First-principles data

transition-state theory on rev-vdW-DF2//r2SCAN+rVV10 run on otherwise clean Si(111)-(2×2) with adatoms, reaction F* + H* → HF(g) (recombinative desorption) at an adatom and the nearest rest atom (Si-F and Ge-H), in-plane supercell area 1.54 nm² (remark: r2SCAN+rVV10 missed its lab check on barriers) finished: log10 k (k in s⁻¹) at 400 °C = -2.6, log10 k (k in s⁻¹) at 600 °C = 1.1, log10 k (k in s⁻¹) at 800 °C = 3.4, log10 k (k in s⁻¹) at 1000 °C = 5.0
transition-state theory on rev-vdW-DF2//r2SCAN+rVV10 run on α-cristobalite SiO2(101) with a single-silanol density of 4.9 nm⁻², reaction Zn-O-H* + ZrCl4 → Zn-O-ZrCl3* + HCl (next cycle's ligand exchange; following O-H* + ZnMe2 → O-ZnMe* + CH4 and then O-ZnMe* + H2O → O-Zn(OH)* + CH4; the grafted Zn is bonded to one O and one OH of the surface), A_cell = 1.63 nm² (remark: r2SCAN+rVV10 missed its lab check on barriers; the products lie above the transition state) finished: log10 surface reaction rate constant (s⁻¹, from the adsorbed state, 100 °C) = 0.8, log10 surface reaction rate constant (s⁻¹, from the adsorbed state, 200 °C) = 3.4, log10 surface reaction rate constant (s⁻¹, from the adsorbed state, 300 °C) = 5.2, log10 surface reaction rate constant (s⁻¹, from the adsorbed state, 400 °C) = 6.4
transition-state theory on HSE06-D3(BJ)//r2SCAN+rVV10 with a CCSD(T) cluster correction run on mono-Cl-terminated Si(100)-(2×1) (one Cl bonded to each dimer atom), etch step (*O)2(*SiCl)SiCl + Cl(g) → (*O)2SiCl2 + *SiCl• (Cl• breaking the Si-Si dimer bond; O inserted in two of its back bonds), 1.18 nm² slab cell (remark: this method missed its lab check on barriers; a lower path may exist; its electronic state is in doubt; semilocal DFT tends to lower or remove radicals' barriers) finished: log10 k_ads→TS (s⁻¹) at 25 °C, adsorbed state as reactant = -0.5, log10 k_ads→TS (s⁻¹) at 250 °C, adsorbed state as reactant = 5.1
transition-state theory on rev-vdW-DF2//r2SCAN+rVV10 run on β-Si3N4 (0001) slab with 6.0 surface NH2 and 6.0 surface NH per square nanometer, etch step (*N)2(*NH)SiF + HF(g) + HF(g) → (*N)2SiF2···*NH2 + HF(g) (HF adding across the Si-N back bond (to *NH), with a second HF as the proton's relay), 1.50 nm² slab cell (remark: r2SCAN+rVV10 missed its lab check on barriers; a higher saddle may lie on the way; the products lie above the transition state) finished: log10 k_ads→TS (s⁻¹) at 25 °C, adsorbed state as reactant = -7.0, log10 k_ads→TS (s⁻¹) at 250 °C, adsorbed state as reactant = 1.2, log10 k_ads→TS (s⁻¹) at 600 °C, adsorbed state as reactant = 5.6